Calculated properties

[DD-PBE0 on HSE06 geometries] hexagonal GaN, gallium-site technetium, charge +1, spin 1/2, about Cs symmetry: net spin on all the Ga atoms = 0.07 electrons, net spin on all the N atoms = 0.16 electrons, net spin on all the Tc atoms = 0.77 electrons